crystal  space group  system  method  result
Au2Sb  P63/mmc  Ga substituting for Sb, 1 in 8  r2SCAN  unit-cell parameter a 4.111 Å; lattice parameter c 8.821 Å; ⟨d⟩ from the doped site to its 6 NNs 2.711 Å; relative change in volume per atom -1.908 %
NbPd2  -  (010) film, about 10 Å thick, with Ni for the outermost Pd  r2SCAN  vacuum work function 4.21 eV
Al8Mo2TaTi  #44  V_Al⁰ (next to 8 Al, 2 Mo, 1 Ta and 1 Ti), 36-atom host supercell  PBEsol  electronic DOS in a window of about ±0.4 eV centered on the Fermi energy 0.585 states/eV per atom
Co12Zr2P7  #174  Te_P (site 1 of 3), 1 out of 14  PBEsol  unit-cell parameter a 8.911 Å; lattice parameter c 3.499 Å; ⟨d⟩ from the doped site to its 3 NNs 2.324 Å; relative change in volume per atom 2.291 %